DFT results

When the band of the Si-O stretch of OH bonded to Hf and Si (mixed with the motion of the slab's own bonds; bend of OH bonded to Si; 2 modes per cell) at the reacting site after the step O-HfCl3* + N2H4 → O-HfCl2(NHNH2)* + HCl (earlier: HfCl4 binds at O-H and loses Cl as HCl) on SiO2(101) (α-cristobalite, 4.9 single silanols/nm²) (1.6 nm² supercell) is calculated with DFT (PBEsol) (remark: not checked against measurements; another conformer than in r2SCAN+rVV10; the product may have lower forms; less sure, as it couples to atoms that were held), the per-cell infrared absorption intensity for light polarized normal to the surface is 58 km/mol.